DFT results

With r2SCAN+rVV10//rev-vdW-DF2, we obtain for the reaction CH3CH2OH* → CH3CHOH* + H* on Rh(111) precovered with 9.9 F per nm² (1.01 nm² cell) (remark: the same calculation in rev-vdW-DF2 missed its lab check on clean surfaces' barriers; the slab's lower magnetic state isn't used; it binds differently on the clean surface) an energy of the transition state less that on the clean surface, both relative to the gas of -0.73 eV.

Calculations on dissociation of adsorbed Ir(acac)(CO)₂ into adsorbed Ir(acac)(CO) and CO on Ir(211) holding 2.2 B adatoms per nm² (1.82 nm² cell, acac: acetylacetonate) with rev-vdW-DF2 (remark: this method missed its lab check on clean surfaces' barriers; it binds differently on the clean surface) yield an energy of the transition state less that on the clean surface, both relative to the gas of 1.02 eV.

Calculations on the reaction MoH2Cp2* → MoHCp2* + H* on Si-terminated tetragonal MoSi2(112) precovered with 3.0 (Cp) per nm² (supercell area of 1.65 nm²) with rev-vdW-DF2 (remark: this method missed its lab check on clean surfaces' barriers; the search may have missed a lower arrangement of the layer; it binds differently on the clean surface) yield an energy of the transition state less that on the clean surface, both relative to the gas of 0.75 eV.

With RPBE//rev-vdW-DF2, we obtain for (CH₃)₃CNH₂(ad) → CH₃C(CH₂)(CH₃)NH₂(ad) + H(ad) on Cp/Mo(110) (Cp precoverage 2.3 × 10¹⁴ cm⁻²) (supercell area of 1.75 nm²) (remark: the clean surface's cell may differ in width) an energy of the transition state less that on the clean surface, both relative to the gas of 0.93 eV.

With optB88-vdW//rev-vdW-DF2, we obtain for the reaction IrCl(CO)3* → IrCl(CO)2* + CO* on Si-terminated IrSi(011) (axes b < a < c) precovered with 3.8 N(CH3)2 per nm² (supercell area of 1.57 nm²) (remark: the same calculation in rev-vdW-DF2 missed its lab check on clean surfaces' barriers; the saddle has no imaginary mode on a rigid slab; it binds differently on the clean surface; the top lies below the separated reactants or products) an energy of the transition state less that on the clean surface, both relative to the gas of 0.55 eV.

Calculations on the conversion of adsorbed HCOOH to adsorbed HCOO plus adsorbed hydrogen on Ru(101̄5) covered beforehand by 1.2 DMPD per nm² (1.69 nm² cell, dmpd: 2,4-dimethylpentadienyl) with optB88-vdW//rev-vdW-DF2 (remark: the same calculation in rev-vdW-DF2 missed its lab check on clean surfaces' barriers; the clean surface's cell may differ in width) yield an energy of the transition state less that on the clean surface, both relative to the gas of -0.06 eV.

Calculations on the reaction HCl* → Cl* + H* on Al-terminated RuAl(100) precovered with 5.6 Cl per nm² (1.07 nm² cell) with rev-vdW-DF2 (remark: this method missed its lab check on clean surfaces' barriers; the search may have missed a lower arrangement of the layer; it binds differently on the clean surface; the clean surface's value is doubtful) yield an energy of the transition state less that on the clean surface, both relative to the gas of -0.23 eV.

Calculations on the cleavage of adsorbed C₂H₂ to adsorbed CHC plus adsorbed H on Ru/Si-terminated CsCl-type RuSi(110) precovered to 9.3 SiCl per nm² (supercell area of 0.97 nm²) with optB88-vdW//rev-vdW-DF2 (remark: the same calculation in rev-vdW-DF2 missed its lab check on clean surfaces' barriers; the layer has a lower arrangement that the search missed; the surface itself rearranges; the layer rearranges into a lower form than its reference; the top lies below the separated reactants or products) yield an energy of the transition state less that on the clean surface, both relative to the gas of 0.55 eV.

Calculations on TiBr₄(ads) → TiBr₃(ads) + Br(ads) on Al₃Ti(110) (Al termination, Al precoverage 17.1 nm⁻²) (supercell area of 1.4 nm²) with rev-vdW-DF2 (remark: this method missed its lab check on clean surfaces' barriers; DFT didn't follow the whole path; it binds differently on the clean surface; the clean surface's value is doubtful) yield an energy of the transition state less that on the clean surface, both relative to the gas of 1.39 eV.

With r2SCAN+rVV10//rev-vdW-DF2, we obtain for the reaction TaCl₅* → TaCl₄* + Cl* on Si-terminated TaSi₂(101̄2) precovered with 7.9 Cl per nm² (supercell area of 1.53 nm²) (remark: the same calculation in rev-vdW-DF2 missed its lab check on clean surfaces' barriers; the layer has a lower arrangement that the search missed; the saddle has no imaginary mode on a rigid slab; the surface itself rearranges; counts from the reactant's rearranged layer; the top may be too high, as its layer is in a higher form than the reactant's; may include a further rebuilding of the surface; it binds differently on the clean surface) an energy of the transition state less that on the clean surface, both relative to the gas of 3.07 eV.

With r2SCAN+rVV10//rev-vdW-DF2, we obtain for CoH(PF₃)₄* → CoH(PF₃)₃* + PF₃* on H-precovered (10.2 nm⁻²) Co/Si-terminated CoSi(100) (supercell area of 1.56 nm²) (remark: the same calculation in rev-vdW-DF2 missed its lab check on clean surfaces' barriers; only an estimate, as no saddle converged; the slab's lower magnetic state isn't used; the clean surface's value is doubtful) an energy of the transition state less that on the clean surface, both relative to the gas of 1.88 eV.